Calculated properties

At the r²SCAN level, CuSrF5 (space group C2/c) shows a max. atomic moment of 1.19 μ_B, a spontaneous magnetization of 0.00 T and a lowest energy among non-FM spin configurations, referenced to FM of -109.8 meV per magnetic atom.